Calculated properties

| formula | space group | functional | result |
|---|---|---|---|
| tetragonal Al4Ru5Fe | P4/mmm | DFT-r2SCAN | iron 3d occupation number per atom 6.4; iron 3d band centre (filled states only, Fermi level at zero) -3.53 eV; ruthenium 4d occupation number per atom 7.6; ruthenium 4d band centre (filled states only, Fermi level at zero) -2.30 eV; aluminum 3p occupation number per atom 2.0; aluminum 3p band centre (filled states only, Fermi level at zero) -3.72 eV |
| hexagonal GaIr2Mg4Si | P-6m2 | DFT-r2SCAN | iridium 5d occupation number per atom 8.4; iridium 5d band centre (filled states only, Fermi level at zero) -2.78 eV; gallium 4s occupation number per atom 1.4; gallium 4s band centre (filled states only, Fermi level at zero) -6.89 eV; gallium 4p occupation number per atom 2.8; gallium 4p band centre (filled states only, Fermi level at zero) -3.27 eV |
| NbFe5 | F-43m | DFT-r2SCAN | niobium 4d occupation number per atom 4.4; niobium 4d band centre (filled states only, Fermi level at zero) -2.84 eV; iron 3d occupation number per atom 6.7; iron 3d band centre (filled states only, Fermi level at zero) -2.85 eV |
| Eu(OH)2Cl | P21/m | DFT-r2SCAN | europium 5d occupation number per atom 1.1; occupied Eu 5d band center relative to the valence band maximum -2.74 eV; europium 4f occupation number per atom 6.2; occupied Eu 4f band center relative to the valence band maximum -1.03 eV; oxygen 2p occupation number per atom 4.9; occupied O 2p band center relative to the valence band maximum -2.71 eV |
| cubic IrTcHf2 | Fm-3m | DFT-r2SCAN | hafnium 5d occupation number per atom 2.9; hafnium 5d band centre (filled states only, Fermi level at zero) -3.26 eV; technetium 4d occupation number per atom 6.3; technetium 4d band centre (filled states only, Fermi level at zero) -2.39 eV; iridium 5d occupation number per atom 7.8; iridium 5d band centre (filled states only, Fermi level at zero) -3.92 eV |
| monoclinic Sn5Cu2La4 | C2/m | DFT-r2SCAN | tin 5s occupation number per atom 1.4; tin 5s band centre (filled states only, Fermi level at zero) -7.47 eV; tin 5p occupation number per atom 2.8; tin 5p band centre (filled states only, Fermi level at zero) -2.39 eV |
| tetragonal RbO2H2F | P-421m | DFT-r2SCAN | rubidium 4p occupation number per atom 6.0; occupied Rb 4p band center relative to the valence band maximum -8.18 eV; oxygen 2p occupation number per atom 4.5; occupied O 2p band center relative to the valence band maximum -3.09 eV; hydrogen 1s occupation number per atom 0.3; occupied H 1s band center relative to the valence band maximum -6.10 eV |
| monoclinic TaRbO3 | - | DFT-r2SCAN | rubidium 4p occupation number per atom 6.0; occupied Rb 4p band center relative to the valence band maximum -9.08 eV; tantalum 5d occupation number per atom 2.4; occupied Ta 5d band center relative to the valence band maximum -3.28 eV; oxygen 2p occupation number per atom 5.0; occupied O 2p band center relative to the valence band maximum -1.91 eV |
| monoclinic Hf5O2N5 | C2/m | DFT-r2SCAN | hafnium 5d occupation number per atom 2.0; hafnium 5d band centre (filled states only, Fermi level at zero) -5.24 eV; oxygen 2p occupation number per atom 4.9; oxygen 2p band centre (filled states only, Fermi level at zero) -6.48 eV; nitrogen 2p occupation number per atom 4.2; nitrogen 2p band centre (filled states only, Fermi level at zero) -4.52 eV |
| Y4Te3S | R-3m | r²SCAN+rVV10 | yttrium 4d occupation number per atom 2.2; tellurium 5s occupation number per atom 1.6; tellurium 5s band centre (filled states only, Fermi level at zero) -12.89 eV; tellurium 5p occupation number per atom 4.5; tellurium 5p band centre (filled states only, Fermi level at zero) -4.55 eV; sulfur 3p occupation number per atom 4.6 |
| beta-V2N | P-31m | DFT-r2SCAN | vanadium 3d occupation number per atom 3.8; vanadium 3d band centre (filled states only, Fermi level at zero) -2.50 eV; nitrogen 2p occupation number per atom 4.1; nitrogen 2p band centre (filled states only, Fermi level at zero) -6.44 eV |
| rhombohedral GaAu4Mg2Y | R-3m | DFT-r2SCAN | gallium 4p occupation number per atom 2.8; gallium 4p band centre (filled states only, Fermi level at zero) -3.95 eV |